| Compound | Case | Functional | Remark | Result |
|---|---|---|---|---|
| am-SiO2 with a surface OH concentration of 4.1 per nm² | surface O atom (bonded to Si, and to Al of the adsorbate; 0.1 Å below the adsorbate-free surface's top heavy atom) beside reacted AlEt3 (split into C4H10Al (on O) and C2H5 (on Si)), surface concentration Γ = 0.69 nm⁻² | r2SCAN ΔSCF on r2SCAN+rVV10 geometries | its lab check passed, but had no case like this; one small patch, and a learned potential made the glass; the surface is metastable, as it has a lower form; other products may be lower | O 1s core-level binding energy (CLBE, from the surface's pre-adsorption vacuum level, aligned to one measured peak) 537.09 eV; O 1s BE shift from the substrate signal -1.12 eV; O 1s initial-state shift vs. the substrate line -0.96 eV; O 1s core-level shift from the substrate line (final-state part only) -0.16 eV |
| bare Ru(0001) | C atom (in C5H7CuO2; bonded to H and 2 C, and to Ru of the surface) of the adsorbed product of the step Cu(acac)2 → Cu(acac)* + acac*, coverage 0.99 per nm² | r2SCAN on r2SCAN+rVV10 geometries | the product may have lower forms | Bader effective charge of carbon in the ground state -0.15 e; q_Bader(C) with the core hole (hole charge included) -1.22 e; Bader electrons gained by the adsorbate upon core-hole creation (overestimates the charge transfer) 0.80 |